DFT results

r²SCAN run on LaNiPt4 in P-6m2 finished: formation energy per atom = -0.75 eV atom⁻¹
r²SCAN run on Na2CdGe in P63/mmc finished: formation energy per atom = -0.12 eV atom⁻¹
r²SCAN run on antifluorite K2PdCl6 finished: formation energy per atom = -1.40 eV atom⁻¹ [lab value: formation enthalpy = -1188 kJ/mol (298 K)]
r²SCAN run on Pb2HgCrO6 in P21/m finished: formation energy per atom = -1.39 eV atom⁻¹
r²SCAN run on NpFeSi2 in Cmcm finished: formation energy per atom = -0.44 eV atom⁻¹
PBE run on NpOsPt in Cm finished: formation energy per atom = -0.28 eV atom⁻¹
r²SCAN run on Sc2CoNi2Si5 in Ibam finished: formation energy per atom = -0.72 eV atom⁻¹
r²SCAN run on Cs2LiTlF6 in Fm-3m finished: formation energy per atom = -2.68 eV atom⁻¹
r2SCAN+rVV10 run on Bi2HfO4Se in P4/nbm finished: formation energy per atom = -2.08 eV atom⁻¹
PBE run on NbVO4 in I41md finished: formation energy per atom = -2.49 eV atom⁻¹
r²SCAN run on K3Ni2O4 in Cmcm finished: formation energy per atom = -1.40 eV atom⁻¹
r2SCAN+rVV10 run on CsCl-type KBr finished: formation energy per atom = -1.95 eV atom⁻¹ [lab value: KBr (Fm-3m): formation enthalpy = -393.8 kJ/mol (single crystal, 298.15 K, solution calorimetry)]
r2SCAN+rVV10 run on Co3O4 in Fd-3m finished: formation energy per atom = -1.41 eV atom⁻¹ [lab value: formation enthalpy = -891 kJ/mol]
r²SCAN run on CaFe2O2S2 in P21/c finished: formation energy per atom = -1.60 eV atom⁻¹
r2SCAN+rVV10 run on SrBiO2I in C2/m finished: formation energy per atom = -2.04 eV atom⁻¹
HSEsol run on Ba2CuO2Br in R-3m finished: formation energy per atom = -2.20 eV atom⁻¹